Computed values

Q: What does r²SCAN give for monoclinic ZrHf2Ca3P6 in C2/m?
A: The bare Drude plasma energy is 2.04 eV, the lowest principal unscreened plasma frequency is 1.75 eV, the position of the lowest plasmon resonance is 17.18 eV, the solar absorptance α_s (opaque) is 59 %, the visible light transmission (VLT) through a 10 nm film is 36 % and the energy width ΔE of the hyperbolic window is 0.00 eV.